Calculated properties

AM05 run on Sn3GeSi6 (Cm), neutral Si vacancy (site 4 of 6), 30-atom cell, from the pure elements (remark: doubtful: it includes the strain energy of another functional's geometry) finished: formation energy = 1.3 eV
MACE-MPA-0 (machine-learned potential) run on Ru2O5 (C2/m), neutral Ru vacancy, 28-atom cell, O-rich finished: formation energy = 0.3 eV
HSE run on ordered Zr0.25Ti0.75Pd3 (P4/mmm, no. 123), neutral missing Pd atom (VPd) (site 3 of 5), 32-atom supercell, referenced to the pure elements (remark: doubtful: it includes the strain energy of another functional's geometry) finished: formation energy = 2.5 eV
HSE run on CoPtNi6 (P-6m2), neutral Pt-on-Ni antisite (site 2 of 2), 24-atom cell, from the pure elements (remark: doubtful: it includes the strain energy of another functional's geometry) finished: formation energy = -0.2 eV
GGA-PBEsol run on Nb3V2CN4 (P3m1, no. 156), neutral Nb on the vanadium site (Nb(V)) (next to 3 C and 3 N), 40-atom supercell, referenced to the pure elements finished: formation energy = 0.0 eV
GGA-PBEsol run on CuGePSe (R3m, no. 160), neutral P on the Se site (PSe), 28-atom supercell, referenced to the pure elements finished: formation energy = 0.5 eV
r²SCAN run on Ca2FeIrO6 (C2/m, no. 12), neutral missing Fe atom (VFe), 40-atom supercell, referenced to the pure elements (remark: not the ground state; doubtful) finished: formation energy = 4.6 eV
MACE-MPA-0 (machine-learned potential) run on ordered PtSe1.5Te0.5 (P1, no. 1), neutral Pt on the Te site (PtTe) (site 2 of 2), 36-atom supercell, referenced to the pure elements (remark: doubtful: it includes the strain energy of another functional's geometry) finished: formation energy = 1.1 eV
optB86b-vdW run on WTiMo2Te8 (P-6m2, no. 187), neutral missing W atom (VW), 48-atom supercell, referenced to the pure elements (remark: doubtful: it includes the strain energy of another functional's geometry) finished: formation energy = 2.4 eV
PET-OMat-S (machine-learned potential) run on Cu7Zn (Fm-3m, no. 225), neutral Zn on the Cu site (ZnCu) (next to 10 Cu and 2 Zn), in the copper-rich limit, using a cell of 32 atoms finished: formation energy = 0.1 eV
HSE run on B3P2As (P3m1), neutral B vacancy (next to 1 As and 3 P), 24-atom cell, from the pure elements (remark: doubtful: it includes the strain energy of another functional's geometry) finished: formation energy = 4.0 eV
HSE run on Ti3NbCo8 (Cm, no. 8), neutral missing Co atom (VCo) (site 1 of 4), 36-atom supercell, referenced to the pure elements (remark: doubtful: it includes the strain energy of another functional's geometry) finished: formation energy = 0.4 eV
PET-OMat-S (machine-learned potential) run on Li2SrSe2 (P-3m1), neutral Se vacancy, 30-atom cell, from the pure elements finished: formation energy = 4.6 eV
HSE run on GeSi2C2Sn (P6_3mc, no. 186), neutral missing Ge atom (VGe), 36-atom supercell, referenced to the pure elements (remark: doubtful: it includes the strain energy of another functional's geometry) finished: formation energy = 0.6 eV
HSE run on CoPt2Al4 (R-3m, no. 166), neutral Al interstitial (Al(i)), 28-atom supercell, referenced to the pure elements (remark: doubtful: it includes the strain energy of another functional's geometry) finished: formation energy = -0.3 eV
HSE run on TaMoSe4, neutral Mo on the Ta site (MoTa) in a sheet, 36-atom supercell, referenced to the pure elements (remark: doubtful: it includes the strain energy of another functional's geometry) finished: formation energy = 0.5 eV